compound	symmetry	case	method	frequency of the lowest Γ-point optical mode (negative values denote imaginary frequencies) [cm⁻¹]
Li2TlNbO4	I-42m	-	SevenNet-l3i5 (machine-learned potential)	78.44
Au2 Ga5 Sb1 Sn1	Imm2, #44	-	PET-OMat-S (machine-learned potential)	20.36
P4 Sn3	P-43m, #215	-	PBEsol	69.78
carbon bisulfide (CS2)	P42/mnm, #136	+0.75% biaxial strain parallel to (001)	rVV10	58.73
hcp copper	-	(0001) plane strained biaxially by +4.5%, remaining dimensions unchanged	ADP (force field)	107.1
Mg3 N4 Pb1 Sr1	Cm, #8	-	PET-OMat-S (machine-learned potential)	42.83
Se1 Te3 Ti1	Ama2, #40	-	SevenNet-l3i5 (machine-learned potential)	45.93
Cl6 In1 Na3	R3, #146	-	PET-OMat-S (machine-learned potential)	73.31